{"compound": "In2GaAlO6", "space_group": "R3", "method": "MACE-MPA-0 (machine-learned potential)", "volume [Å³ per atom]": 11.2}
{"compound": "MoN2Nb", "space_group": "P-3m1", "method": "GGA-PBE", "density of states within about 0.2 eV of the Fermi level [states/eV per atom]": 0.406, "mean Fermi velocity [10⁵ m/s]": 5.923}
{"compound": "HgMgSe2", "space_group": "P3m1", "method": "r²SCAN", "theoretical smallest direct gap [eV]": 0.666}
{"compound": "Hf2N4NbTi", "space_group": "Imma", "system": "Imma ordered phase, 46% dissimilar pairs", "method": "TPSS", "remark": "doubtful: it includes the strain energy of another functional's geometry", "formation energy [eV per atom]": -1.65}